mBEEF gives the (010) TiZrThO6 surface [Cm] (7.8 Å thin film) an electron affinity χ of 2.83 eV.
PET-OMat-S (machine-learned potential) predicts that InAg6Ni3Sb [Cm] has a bulk modulus K of 103 GPa.
DFT (PBEsol) predicts that Cu2AgCo3 [P3m1] has a bulk modulus K of 181 GPa.
r2SCAN+SOC gives a Cu_Ag center in AgLa3Mg2 [P4/mmm] (1-in-4 replacement) an electronic density of states near the Fermi level (within about 0.4 eV) of 0.991 states/eV per atom.
DFT (PBEsol) gives BiGa2Ni4ZrHf3Sb [C2] a ΔH_f of -0.63 eV per atom.
r2SCAN+D3(BJ)-ATM predicts that AuLiH2 [R-3m] has a theoretical direct gap E_g,dir of 0.805 eV.
DFT (r2SCAN) predicts that a V_Al⁰ center (12-fold site) in Al2CoTi2 [I4mm] (25-atom supercell, referenced to the pure elements) has a formation energy of 3.08 eV.
DFT (r2SCAN) predicts that a Sr_Ca center in Ir3RuCa2Si4 [P-4m2] (1-in-8 replacement) has a substitution energy of 0.44 eV.
r2SCAN+D3(BJ) predicts that a sheet of NaTaOCl4 [C2/m] (1 layer) has a ΔH_f of -2.02 eV per atom.
DFT (r2SCAN) predicts that the (110) Ga3PAs2 surface [C222_1] (5.3 Å thin film) (remark: doubtful: the cells may differ in a second way, such as a distortion that only some of them made, so their differences needn't come from the stated change) has a surface formation energy of 0.98 J/m^2.
MACE-MPA-0 (machine-learned potential) predicts that Cu2GeSe2Te [Imm2] has a Hill shear modulus of 20.20 GPa, a VRH-averaged elastic modulus E of 53.53 GPa, a Poisson's ratio from the Hill-averaged bulk and shear moduli of 0.325, a longitudinal acoustic velocity (polycrystalline average) of 3.730 km s⁻¹, a transverse elastic wave velocity in the polycrystal of 1.900 km s⁻¹ and a Debye temperature derived from elastic moduli of 219.8 K.
PET-OMat-S (machine-learned potential) gives Zn substituting for Ga in Sc2Ag3Ga2 [C2/m] (1 in 8) a substitution energy of 0.26 eV.
DFT (LDA) gives the (110) surface of YCuP [I41md] (4.1 Å film) (remark: doubtful: it includes the strain energy of another functional's geometry) a surface formation energy of 1.62 J/m^2.
DFT (r2SCAN) predicts that As substituting for Se (2-fold site) in Na2ZnGe2Se6 [Fmmm] (1 in 24) (remark: doubtful) has a theoretical largest energy gap near the Fermi level of 0.820 eV. Experimentally, undoped Na2ZnGe2Se6 (tetragonal) has a band gap of 2.36 eV.
DFT (PBEsol) gives a neutral Ni vacancy in Co6PtNi2Al3 [C2/m] (24-atom cell, from the pure elements) a formation energy of 1.97 eV.
DFT (r2SCAN) gives the (100) TiSc4Sb5 surface [I4/mmm] (8.1 Å thin film) a mean distance to the closest neighbouring atom of 2.831 Å, a height difference between the highest and lowest nuclei in the film of 6.725 Å and a minimum interatomic distance of 2.702 Å.